Calculated properties

crystal; space group; case; method; remark; surface energy [J m-2]; observed
monoclinic CdSnO3; C2/m; (100) surface, 11.6 Å thick; MACE-MPA-0+D3(BJ) (machine-learned potential); -; 0.85; -
orthorhombic TiNbO4; Cmmm; (100) surface, 13.4 Å thick; optB88-vdW; doubtful: it includes the strain energy of another functional's geometry; 0.95; -
orthorhombic Mn2Ru3; Immm; (001) surface, 19.9 Å thick; PET-OMat-S (machine-learned potential); not the ground state; 2.72; -
rhombohedral AlIr; R-3m; (11-20) surface, 4.2 Å thick; r2SCAN meta-GGA; doubtful: it includes the strain energy of another functional's geometry; 2.34; -
monoclinic BaNi2As2; C2/m; (001) surface, 7.9 Å thick; MACE-MPA-0 (machine-learned potential); -; 0.57; -
Au; Fm-3m; (111) surface, 7.2 Å film; DFT (PBE); -; 0.70; Au (fcc, Fm-3m): mean surface energy 1.4 J/m² (solid surface tension)
fcc Ru; -; (111) surface, 8.8 Å thick; DFT (PBE); -; 2.45; -
L12 AlCu3; -; (111) surface, 6.4 Å thick; DFT (PBE); -; 1.26; -
tetragonal Zr2CN; P4/mmm; (110) surface, 9.3 Å thick; DFT (PBE); -; 1.38; -
SrLaI4; C2/c; (001) surface, 12.4 Å film; PET-OMat-S (machine-learned potential); -; 0.22; -
C40 NbSi2; -; (0001) surface, 6.6 Å thick; DFT (PBE); -; 2.25; -
zinc-blende BP; -; (110) surface, 16.0 Å thick; DFT (PBE); doubtful: it includes the strain energy of another functional's geometry; 1.98; -
rhombohedral TlBiS2; R-3m; (11-20) surface, 4.1 Å thick; DFT (PBE); doubtful: it includes the strain energy of another functional's geometry; 0.16; -
tetragonal Ni3Fe; I4/mmm; (100) surface, 5.3 Å thick; EAM (force field); -; 1.82; -
cristobalite-like GeSe2; I-42d; (110) surface, 6.1 Å thick; DFT (PBE); doubtful: it includes the strain energy of another functional's geometry; 0.48; -
trigonal Cd2ZnTe3; P3m1; (11-20) surface, 4.6 Å thick; DFT-LDA; doubtful: it includes the strain energy of another functional's geometry; 0.37; -
rutile-type RuO2; -; (001) surface, 7.8 Å thick; DFT (PBE); -; 1.68; -
cubic Cd; Fm-3m; (001) surface, 13.5 Å thick; DFT (PBE); -; 0.48; Cd (phase not stated): mean surface energy 0.67 J/m² (573 K)
rhombohedral RuCuAl4; R-3m; (11-20) surface, 8.1 Å thick; vdW-DF2; doubtful: it includes the strain energy of another functional's geometry; 1.20; -
hexagonal GeO2; -; (0001) surface, 7.5 Å thick; DFT (PBE); doubtful: it includes the strain energy of another functional's geometry; 0.93; -
GeCSi6; Cm; (010) surface, 7.4 Å film; PET-OMat-S (machine-learned potential); -; 1.27; -
trigonal MoAlSi; P3_212; (0001) surface, 11.0 Å thick; DFT (PBEsol); -; 2.31; -
Na2BrF; P4/mmm; (110) surface, 14.0 Å film; rSCAN; doubtful: it includes the strain energy of another functional's geometry; -0.05; -
orthorhombic CoNiGeSi; Pmn2_1; (010) surface, 15.8 Å thick; DFT (PBE); doubtful: it includes the strain energy of another functional's geometry; 2.02; -